Computed values

compound  system  method  remark  C_Q(¹⁷O) [MHz]  η (EFG)
a-InGaZnO4 model prepared by cooling at 270 K/ps  O atom (of a hydroxyl; neighbours Zn at 1.98 Å (which has 4 O), Zn at 1.99 Å (5 O), In at 2.13 Å (5 O); H at 1.030 Å; 1.03 Å from the defect) at interstitial H (charge +1; as a hydroxyl; nearest metals Zn at 2.4 Å, Zn at 2.5 Å, Zn at 2.6 Å, Ga at 2.6 Å and In at 2.6 Å)  r2SCAN  such values missed their lab check; a learned potential made the glass  -2.76  0.12